According to r2SCAN with a full core hole, the mean spectrum of 8 random O atoms in In-Ga-Zn oxide (amorphous, 2:2:1 metal atomic ratio) (defect-free, quenched sample 1, 1 eV broadening, energy scale calibrated to ZnO's measured peak) (remark: such values missed their lab check; a learned potential made the glass) has a photon energy at which the O K-edge absorption cross section first reaches 0.25 Mb of 531.98 eV, an O K-edge XAS centroid (528–548 eV) of 538.35 eV, an O K-edge XANES peak energy (peak 1 of 2) of 533.9 eV and an O K-edge photoabsorption peak location (no. 2 of 2) of 536.8 eV.